{"formula": "Mg2Ni7", "sg": "C2/m", "case": "(001) surface", "xc": "r2SCAN", "vacuum work function [eV]": 4.55}
{"formula": "Rh2CoSn", "sg": "I4/mmm", "case": "(213) surface", "xc": "r2SCAN", "vacuum work function [eV]": 4.45}
{"formula": "PdAu3 (213) surface", "sg": "I4/mmm", "xc": "r2SCAN", "vacuum work function [eV]": 5.14}
{"formula": "MnCu2Ag", "sg": "Fm-3m", "case": "(211) surface", "xc": "r2SCAN", "vacuum work function [eV]": 4.20}
{"formula": "MnIr2Ga4 (01-18) surface", "sg": "R-3m", "xc": "r2SCAN", "vacuum work function [eV]": 4.65}
{"formula": "Li3SrPd (001) surface", "sg": "P2_1/m", "xc": "r2SCAN", "vacuum work function [eV]": 2.99}
{"formula": "Sc3ZnGa2 (11-20) surface", "sg": "P-3m1", "xc": "r2SCAN", "vacuum work function [eV]": 3.98}
{"formula": "Ni2In-type MnPtGa (10-12) surface", "xc": "r2SCAN", "vacuum work function [eV]": 4.52}